Calculated properties

crystal  case  theory  remark  thermodynamic transition level ε(+1/0) relative to the valence band maximum of amorphous InGa3Zn2O8 [eV]
Sn_Ga defect near the interface between amorphous HfO2 and the amorphous InGa3Zn2O8 beneath it  in the amorphous InGa3Zn2O8, 1.2 Å away from interface 1  HISS  one site in one model; one charge is only metastable; includes a wider rearrangement of the stack; the same calculation in HSE06 missed its lab check  5.26